We ran r²SCAN with HSE06 band edges on N on the O site in Ba₂CaPd₃O₆ [Fmmm] (site 16m at 0 0.12 0.19) and found that its zero phonon line (electron capture at charge 0) is 1.59 eV, its relaxation energy (electron capture at charge 0) is 0.52 eV, its mean phonon energy (electron capture at charge 0) is 47 meV, its lower bound on the Huang Rhys factor (electron capture at charge 0) is 11.1, its classical barrier to nonradiative capture (electron capture at charge 0) is 0.55 eV and its emission peak if radiative (electron capture at charge 0) is 1.07 eV. We ran DFT-HSE06 on Ge on Si's site next to Hf on Si's site in beta-Si3N4 [P63/m] (remark: some electrons of Hf_Si(-2) may be the host's own) and found that its binding energy (positive if they attract) (Fermi level at the conduction band's bottom) is -1.10 eV. When B on the Ge site neighboring H in an interstitial position in zinc-blende SiGe (an ordered alloy) is calculated with DFT-r2SCAN, the metastable transition level above valence band (-1/-2) is 0.65 eV. We ran DFT-HSE06 on a vacant As site in BaZn₂(AsO₄)₂ [P2₁/c] and found that its transition level above valence band (-1/-3) is 3.81 eV and its transition level below conduction band (-1/-3) is 1.38 eV. We ran r²SCAN+rVV10 with HSE06 band edges on Al on the Hf site in KAgHfTe₂Se [P2₁/m] (in the growth that favours it most) and found that its formation energy with Fermi level at valence band top (charge 0) is 0.83 eV and its formation energy with Fermi level at valence band top (charge -1) is 0.86 eV. We ran r²SCAN+rVV10 on the (100) facet of Rb₃BiSe₃ [P2₁3] (Se-terminated, with Rb beneath, from the bulk band edges) and found that its ionization energy is 4.34 eV. We ran DFT-r2SCAN on the (111) surface of HfS2 [Fd-3m] (ending in half a plane of Hf over 4 S) and found that its surface energy is 0.87 J/m2. We ran DFT-HSE06 on a vacant O site in TeOF₂ [P2₁] (site 2a at 0.2 0.54 0.94) and found that its transition level above valence band (+2/0) is 3.08 eV and its transition level below conduction band (+2/0) is 2.61 eV. We ran r²SCAN with HSE06 band edges on C on O's site in CsOH [Pnma] (remark: further charges may be stable) and found that its zero phonon line (hole capture at charge +1) is 3.19 eV, its relaxation energy (hole capture at charge +1) is 1.04 eV, its mean phonon energy (hole capture at charge +1) is 89 meV, its classical barrier to nonradiative capture (hole capture at charge +1) is 1.11 eV, its emission peak if radiative (hole capture at charge +1) is 2.15 eV and its emission width at 300 K (hole capture at charge +1) is 0.74 eV. We ran DFT-r2SCAN on In₂O(PO₄) [P1̄] and found that its energy of formation is -2.10 eV/atom. When antisite Ba on the Mg sublattice in BaMgAsF [P4/nmm] is calculated with r²SCAN with HSE06 band edges, the unpaired electrons (charge +1) is 1 and the unpaired electrons (charge 0) is 0.00. When Cr on Sc's site in K4Er3ScO8 [R-3m] is calculated with r²SCAN with HSE06 band edges, the unpaired electrons (charge +3) is 0.00, the unpaired electrons (charge +2) is 1, the unpaired electrons (charge +1) is 2, the unpaired electrons (charge 0) is 3, the unpaired electrons (charge -1) is 4 and the unpaired electrons (charge -2) is 5. When the (011) facet of Y₂Rh₂In [Immm] (terminated by half a plane of In, with Rh beneath) is calculated with DFT-r2SCAN, the outer atoms move out from slab middle (In) is 0.02 Å. We ran DD-RSH-CAM on O on the S site in rock-salt magnesium sulfide [Fm3̄m] (remark: further charges may be stable) and found that its transition level above valence band (+2/0) is 0.64 eV, its transition level below conduction band (+2/0) is 3.82 eV, its transition level above valence band (0/-2) is 4.40 eV and its transition level below conduction band (0/-2) is 0.05 eV. When La on the Sr site in Sr₂Zr₃O₈ [C2/m] is calculated with r²SCAN with HSE06 band edges (remark: further charges may be stable), the transition level above valence band (+1/0) is 4.87 eV and the transition level below conduction band (+1/0) is 0.64 eV. When the (20-1) surface of jeppeite (K2Ti6O13) [C2/m] (ending in K (out of KO) over O, O (out of KO) and Ti, from the bulk band edges) is calculated with DFT-HSE06, the electron affinity is 1.45 eV. When the (101̄0) facet of LuAgPb [P6̄2m] (Ag-terminated, with LuAgPb beneath) is calculated with DFT-r2SCAN, the work function is 4.33 eV. We ran r²SCAN with HSE06 band edges on Cl on the O site in CaSi₂O₅ [P1̄] (site 2i at 0.07 0.2 0.39) and found that its transition level above valence band (+1/-1) is 4.98 eV and its transition level below conduction band (+1/-1) is 1.95 eV. When the (111) surface of Ce3Tl5 [Cmcm] (ending in Ce over Ce and 3 Tl) is calculated with DFT-r2SCAN, the surface energy is 0.78 J/m2. We ran DD-RSH-CAM on H in an interstitial position in InGeO₃ [P3̄1m] and found that its transition level above valence band (+1/0) is 4.04 eV and its transition level below conduction band (+1/0) is 0.05 eV. When the (011̄) facet of Ti₂Se₉ [P1̄] (terminated by 3 Se, with Se beneath) is calculated with r²SCAN+rVV10, the tensile surface stress averaged over directions is 0.1 N/m. When C on the O site in monoclinic strontium orthosilicate (site 4e at 0.35 0.23 0.82) is calculated with DFT-HSE06 (remark: further charges may be stable), the transition level above valence band (+4/+2) is 2.22 eV, the transition level below conduction band (+4/+2) is 4.12 eV, the transition level above valence band (+2/0) is 2.55 eV, the transition level below conduction band (+2/0) is 3.79 eV, the transition level above valence band (0/-1) is 3.54 eV and the transition level below conduction band (0/-1) is 2.80 eV. We ran DFT-r2SCAN on the (010) facet of Ga₂AlN₃ [Imm2] (GaN-terminated, with AlN beneath, from the bulk band edges) and found that its electron affinity is 3.28 eV. We ran r²SCAN with HSE06 band edges on O on As's site in CuPt-ordered Ga2AsP [R3m] (in the growth that favours it most) (remark: further charges may be stable) and found that its formation energy with Fermi level in mid gap is 2.37 eV. When the (0001) surface of Sc3C [R-3m] (ending in half a plane of C over Sc) is calculated with DFT-r2SCAN, the moment within spheres of topmost atoms (Sc) is 0.22 μB. When H in an interstitial position in CaBi₂HfO₆ [R3] is calculated with r²SCAN with HSE06 band edges, the transition level above valence band (+1/-1) is 2.78 eV and the transition level below conduction band (+1/-1) is 1.51 eV. We ran DFT-HSE06 on antisite As on the Ga sublattice in Ga₄As₃P [P4̄3m] (remark: further charges may be stable) and found that its transition level above valence band (+2/+1) is 0.60 eV, its transition level below conduction band (+2/+1) is 1.07 eV, its transition level above valence band (+1/0) is 0.94 eV and its transition level below conduction band (+1/0) is 0.73 eV. When the (101̄1) facet of NiAs-type nickel antimonide (terminated by half a plane of Ni, with Sb beneath) is calculated with DFT-r2SCAN, the work function is 4.56 eV. We ran DFT-r2SCAN on the (102̄) facet of SrBON [P2₁/c] (O-terminated, with B beneath) and found that its surface energy is 0.79 J/m2. When Ti₃Te [I4̄] is calculated with DFT-r2SCAN, the volume is 18.4 Å³/atom. We ran DFT-r2SCAN on a neutral vacant Pt site in Pt₇Cu [Fm3̄m] (site 4a at 0 0 0, Pt-rich) and found that its unrelaxed formation energy is 1.31 eV and its change of net moment is 0.0 μB. When a vacant O site in Sr₆ScAl(BO₃)₆ [R3̄] (site 18f at 0.01 0.26 0.19) is calculated with r²SCAN with HSE06 band edges, the zero phonon line (hole capture at charge 0) is 3.46 eV, the relaxation energy (hole capture at charge 0) is 1.22 eV, the mean phonon energy (hole capture at charge 0) is 99 meV, the classical barrier to nonradiative capture (hole capture at charge 0) is 1.03 eV, the emission peak if radiative (hole capture at charge 0) is 2.24 eV and the emission width at 300 K (hole capture at charge 0) is 0.84 eV.